compound; symmetry; system; method; calculated band gap [eV]
RbSbB2O6; Pmn21, #31; -; HSE06; 4.84
LiZrNF2; R3m, #160; start: r²SCAN; GW (G₀W₀@r2SCAN); 5.48
Rb3CuC4; I4/mmm, #139; -; DD-r2SCANH with spin-orbit coupling; 5.06
Cs3Cu2Br5; Cmcm, #63; -; HSE06; 3.59
BaMgI4; I41/a; -; HSE06; 4.41
spinel CuCo2Se4; Fd-3m; -; r2SCAN+rVV10; 0.00
Mg2H2O; P-3m1, #164; -; HSE06; 5.59
Tl3VSe4; I-43m, #217; -; DD-r2SCANH with spin-orbit coupling; 2.37
RbKPtC2; P-3m1; -; HSE06; 1.76
Ac2SeS2; Pnma, #62; -; HSE06; 1.87
Cs2CuScBr6; Fm-3m, #225; -; DD-r2SCANH with spin-orbit coupling; 4.29
EuTa2NbO6; Immm, #71; -; r²SCAN; 0.00
EuTcH8; I4mm, #107; -; HSE06; 0.97
AcRu2As2; I4/mmm, #139; -; r²SCAN; 0.00
Ba2PtH4; I4/mmm; -; HSE06; 2.38
ThMn5; Amm2, #38; -; r²SCAN; 0.00